At the r2SCAN level, BaCu2Ga2Al (Cmcm) shows a Ba 5p orbital occupancy per atom of 5.9, an occupied Ba 5p band centre relative to EF of -13.83 eV, a Cu 3d orbital occupancy per atom of 9.7, an occupied Cu 3d band centre relative to EF of -3.56 eV, a Ga 4s orbital occupancy per atom of 1.3 and an occupied Ga 4s band centre relative to EF of -6.61 eV. At the r2SCAN level, MgPd2ZnGa (P21/m) shows a Ga 4p orbital occupancy per atom of 2.6 and an occupied Ga 4p band centre relative to EF of -3.55 eV. According to r2SCAN, ScNi2Ge (Cmcm, no. 63) has a Ge 4p orbital occupancy per atom of 3.3 and an occupied Ge 4p band centre relative to EF of -3.87 eV. According to r2SCAN, WC-type CrC (P-6m2) has a Cr 3d orbital occupancy per atom of 5.0, an occupied Cr 3d band centre relative to EF of -2.77 eV, a C 2p orbital occupancy per atom of 3.1 and an occupied C 2p band centre relative to EF of -3.94 eV. At the r2SCAN level, ordered Sc2Ge0.5Si0.5N (P-6m2, no. 187) shows a Si 3p orbital occupancy per atom of 3.0, an occupied Si 3p band centre relative to EF of -2.55 eV, a N 2p orbital occupancy per atom of 4.2 and an occupied N 2p band centre relative to EF of -4.20 eV. According to r2SCAN+rVV10, Li2PbSnI6 (R3, no. 146) has a Pb 6s orbital occupancy per atom of 2.0, a band center ε_6s − E_VBM of occupied Pb states of -7.41 eV, a Pb 6p orbital occupancy per atom of 1.6, a Sn 5s orbital occupancy per atom of 2.0, a band center ε_5s − E_VBM of occupied Sn states of -5.41 eV and a Sn 5p orbital occupancy per atom of 1.7. At the r2SCAN level, TlV2SbO8 (Pnma, no. 62) shows a Sb 5s orbital occupancy per atom of 0.6, a band center ε_5s − E_VBM of occupied Sb states of -7.91 eV, a Sb 5p orbital occupancy per atom of 1.0, a band center ε_5p − E_VBM of occupied Sb states of -4.87 eV, an O 2p orbital occupancy per atom of 4.8 and a band center ε_2p − E_VBM of occupied O states of -2.03 eV. According to r2SCAN, LaAsO3 (P2_1/c, no. 14) has an As 4p orbital occupancy per atom of 1.7, a band center ε_4p − E_VBM of occupied As states of -3.76 eV, an O 2p orbital occupancy per atom of 4.8 and a band center ε_2p − E_VBM of occupied O states of -2.76 eV.